First-principles data

- gas-phase reaction SnMe2F2 → SnMeF2 + Me: a collision-limit estimate on ωB97M(2)//PBE0-D3(BJ) (remark: not checked against measurements) upper bound on log10(k∞/s⁻¹) at 200 °C -14.0, upper bound on log10(k∞/s⁻¹) at 300 °C -8.3, upper bound on log10(k∞/s⁻¹) at 400 °C -4.3
- gas-phase reaction LaEt3 → LaEt2 + Et: a collision-limit estimate on r²SCAN-D4//PBE0-D3(BJ) (remark: not checked against measurements) upper bound on log10(k∞/s⁻¹) at 200 °C -6.7, upper bound on log10(k∞/s⁻¹) at 300 °C -2.0, upper bound on log10(k∞/s⁻¹) at 400 °C 1.3
- gas-phase reaction TiEt → Ti + Et: a collision-limit estimate on PBE0-D3(BJ) (remark: not checked against measurements; a ground state's spin is unsure) upper bound on log10(k∞/s⁻¹) at 200 °C -7.4, upper bound on log10(k∞/s⁻¹) at 300 °C -3.2, upper bound on log10(k∞/s⁻¹) at 400 °C -0.3
- gas-phase reaction W(PF3)4 → W(PF3)3 + PF3: a collision-limit estimate on CCSD(T)//PBE0-D3(BJ) (remark: not checked against measurements) upper bound on log10(k∞/s⁻¹) at 200 °C 0.5, upper bound on log10(k∞/s⁻¹) at 300 °C 3.7, upper bound on log10(k∞/s⁻¹) at 400 °C 6.0
- gas-phase reaction WO(NH2)4 → WO(NH2)3 + NH2: a collision-limit estimate on ωB97M-V//PBE0-D3(BJ) (remark: not checked against measurements) upper bound on log10(k∞/s⁻¹) at 200 °C -11.3, upper bound on log10(k∞/s⁻¹) at 300 °C -5.9, upper bound on log10(k∞/s⁻¹) at 400 °C -2.2
- gas-phase reaction Ga(NMe2)2(OH) → Ga(NMe2)2 + OH: a collision-limit estimate on CCSD(T)//PBE0-D3(BJ) (remark: not checked against measurements) upper bound on log10(k∞/s⁻¹) at 200 °C -31.0, upper bound on log10(k∞/s⁻¹) at 300 °C -22.5, upper bound on log10(k∞/s⁻¹) at 400 °C -16.5
- the gas-phase reaction AlCl2(OAc) → AlCl2 + OAc: a collision-limit estimate on ωB97M-V//PBE0-D3(BJ) (remark: not checked against measurements) upper bound on log10(k∞/s⁻¹) at 200 °C -44.9, upper bound on log10(k∞/s⁻¹) at 300 °C -33.6, upper bound on log10(k∞/s⁻¹) at 400 °C -25.7
- gas-phase reaction AlMe2Cl(PMe3) → AlMe2Cl + PMe3: a collision-limit estimate on ωB97M-V//PBE0-D3(BJ) (remark: not checked against measurements) upper bound on log10(k∞/s⁻¹) at 200 °C 7.3, upper bound on log10(k∞/s⁻¹) at 300 °C 9.2, upper bound on log10(k∞/s⁻¹) at 400 °C 10.5
- gas-phase reaction InCl2(NMe2) → InCl(NMe2) + Cl: a collision-limit estimate on ωB97M(2)//PBE0-D3(BJ) (remark: not checked against measurements) upper bound on log10(k∞/s⁻¹) at 200 °C -22.7, upper bound on log10(k∞/s⁻¹) at 300 °C -15.5, upper bound on log10(k∞/s⁻¹) at 400 °C -10.5
- the gas-phase reaction GaH3(CO) → GaH3 + CO: a collision-limit estimate on ωB97M-V//PBE0-D3(BJ) (remark: not checked against measurements; at the collision or kT/h limit) upper bound on log10(k∞/s⁻¹) at 200 °C 13.0, upper bound on log10(k∞/s⁻¹) at 300 °C 13.1, upper bound on log10(k∞/s⁻¹) at 400 °C 13.1
- gas-phase reaction BiH2(SMe) → BiH2 + SMe: a collision-limit estimate on PBE0-D3(BJ) (remark: not checked against measurements) upper bound on log10(k∞/s⁻¹) at 200 °C -5.2, upper bound on log10(k∞/s⁻¹) at 300 °C -1.2, upper bound on log10(k∞/s⁻¹) at 400 °C 1.6
- gas-phase reaction Zr(NMe2)3(OH) → Zr(NMe2)2(OH) + NMe2: a collision-limit estimate on ωB97M(2)//PBE0-D3(BJ) (remark: not checked against measurements) upper bound on log10(k∞/s⁻¹) at 200 °C -21.8, upper bound on log10(k∞/s⁻¹) at 300 °C -14.7, upper bound on log10(k∞/s⁻¹) at 400 °C -9.7